Calculated properties

* low-cristobalite SiO2(101) bearing 4.9 OCH3/nm², one impact of a neutral 25 eV Ar atom, normal incidence, aimed 0.1 Å from the highest Si atom, on a line passing 1.24 Å from H 1.9 Å above the top and 1.33 Å from C 0.8 Å above the top, slab at 0 K: r²SCAN molecular dynamics (remark: the total energy wasn't well conserved; one trajectory, not a mean) kinetic energy of the atoms remaining in or on the target in the last MD frame (318 fs) 6.62 eV, potential energy change at the end of the simulation (318 fs) 6.37 eV, dissipated energy E_diss from damping that mimics the surrounding solid (end of run, 318 fs) 11.20 eV
* fluorinated monoclinic HfO2(-111), with 18.3 F per nm², one impact of a neutral 75 eV Ar atom, incident along the normal, on a line that passes 1.14 Å from F 1.0 Å above the top and 1.30 Å from Hf 0.5 Å below the top, slab at 0 K: r²SCAN molecular dynamics (remark: one trajectory, not a mean) kinetic energy of the atoms remaining in or on the target in the last MD frame (806 fs) 10.12 eV, potential energy change at the end of the simulation (806 fs) 12.88 eV, dissipated energy E_diss from damping that mimics the surrounding solid (end of run, 806 fs) 49.24 eV
* monolayer WSe2, one impact of a neutral 25 eV Ar atom, incident along the normal, aimed at a point 0.1 Å from the highest W atom, on a line that passes 1.84 Å from Se at the top and 1.87 Å from Se at the top, slab at 0 K: r²SCAN molecular dynamics (remark: one trajectory, not a mean) kinetic energy of the atoms remaining in or on the target in the last MD frame (313 fs) 5.60 eV, potential energy change at the end of the simulation (313 fs) 12.67 eV, dissipated energy E_diss from damping that mimics the surrounding solid (end of run, 313 fs) 0.84 eV
* β-Si3N4(0001) with 6.0 NH2 and 6.0 NH per nm² after 6.0 NH2 per nm² were exchanged for F, one impact of a neutral 25 eV Ar atom, perpendicular incidence, path 0.14 Å from H lying 0.7 Å above the top and 0.53 Å from N lying 0.2 Å below the top, slab temperature 0 K: r²SCAN molecular dynamics (remark: the total energy wasn't well conserved; one trajectory, not a mean) kinetic energy of the atoms remaining in or on the target in the last MD frame (298 fs) 4.91 eV, potential energy change at the end of the simulation (298 fs) 4.51 eV, dissipated energy E_diss from damping that mimics the surrounding solid (end of run, 298 fs) 12.01 eV
* clean (100) surface of TiN, one impact of a neutral 5 eV F atom, incident along the normal, aimed at a point 0.1 Å from the highest Ti atom, on a line that passes 0.10 Å from Ti 0.2 Å below the top and 0.10 Å from N 2.2 Å below the top, slab at 0 K: r²SCAN molecular dynamics (remark: the total energy wasn't well conserved; one trajectory, not a mean) kinetic energy of the atoms remaining in or on the target in the last MD frame (150 fs) 2.16 eV, potential energy change at the end of the simulation (150 fs) 1.78 eV, dissipated energy E_diss from damping that mimics the surrounding solid (end of run, 150 fs) 0.51 eV